Computed values

crystal; space group; functional; real part of the dielectric function at 633 nm; optical dielectric constant (imaginary part, 633 nm)
Ba2InBi2; Cmc21; r2SCAN+rVV10; 12; 10
MnCo2Al4; R-3m, #166; r²SCAN; -1.6; 17
La3Sn7; Cmmm, #65; r²SCAN; -4.7; 21
Y5Sb4Te; I4/m; r2SCAN+rVV10; 11; 9.8
MnCoIrSn; F-43m, #216; r²SCAN; 11; 12
Ag2Zn3Al2; C2/m, #12; r²SCAN; -25; 21
NdNiAl; P-62m, #189; r²SCAN; 1.5; 23
Ta3Co; Pm-3n, #223; r²SCAN; -6.3; 42
Pt2CuSn; Pmmn, #59; r²SCAN; -3.9; 12
Zr2NbIr; P4/mmm, #123; r²SCAN; -6.6; 25
Ba2NiPt3Sn4; P-4m2, #115; r²SCAN; -7.9; 13
Y4SnN3; P63/mmc; r²SCAN; -1.7; 6.8